| Formula | System | Theory | Remark | Result |
|---|---|---|---|---|
| Si(100)-(2×1), with one H on each dimer atom, after 6.8 exchanges per nm² of H for Cl | one impact of a neutral 25 eV Ar atom, incident along the normal, on a line that passes 1.95 Å from Cl 1.9 Å above the top and 1.23 Å from Si 2.5 Å below the top, slab at 0 K | r2SCAN molecular dynamics | one trajectory, not a mean | maximum depth d_max of Ar below the topmost host atom (negative above it) 1.44 Å; r_min(projectile–Cl) over the trajectory 2.15 Å; r_min(projectile–Si) over the trajectory 1.70 Å; maximum recoil energy Er,max of Si slab atoms 6.21 eV; maximum recoil energy Er,max of Cl slab atoms 2.01 eV |
| bare α-quartz SiO2(0001) with a siloxane-bridged termination | one impact of a neutral 25 eV Ar atom, impacting along the normal, in-plane distances 1.66 Å from the uppermost O and 1.59 Å from an O 0.2 Å below the top, at 0 K | r2SCAN molecular dynamics | one trajectory, not a mean | maximum depth d_max of Ar below the topmost host atom (negative above it) 4.35 Å; r_min(projectile–O) over the trajectory 1.90 Å; r_min(projectile–Si) over the trajectory 2.28 Å; maximum recoil energy Er,max of Si slab atoms 1.11 eV; maximum recoil energy Er,max of O slab atoms 3.05 eV |
| clean (100) surface of copper | one impact of a neutral 50 eV Ar atom, normal incidence, impact line 0.95 Å from one top Cu atom and 1.75 Å from another top Cu atom, slab at 0 K | r2SCAN molecular dynamics | one trajectory, not a mean | maximum depth d_max of Ar below the topmost host atom (negative above it) 0.40 Å; r_min(projectile–Cu) over the trajectory 1.36 Å; maximum recoil energy Er,max of Cu slab atoms 16.18 eV |
| reconstructed, unterminated β-Si3N4(0001) slab | one impact of a neutral 50 eV Ar atom, incidence angle 30° to the normal, impact parameters 0.99 Å (N, 1.7 Å below the top) and 1.98 Å (Si, 1.9 Å below the top), 0 K | r2SCAN molecular dynamics | one trajectory, not a mean | maximum depth d_max of Ar below the topmost host atom (negative above it) 1.69 Å; r_min(projectile–N) over the trajectory 1.65 Å; r_min(projectile–Si) over the trajectory 1.54 Å; maximum recoil energy Er,max of Si slab atoms 7.45 eV; maximum recoil energy Er,max of N slab atoms 9.65 eV |